First-principles data

We ran r2SCAN+rVV10 on SiH4 adsorbed on graphite(0001) (0.77 intact molecules per nm²) and found that its net charge of the adsorbed species by Bader partitioning is 0.00 e and its work function change upon adsorption is 0.03 eV.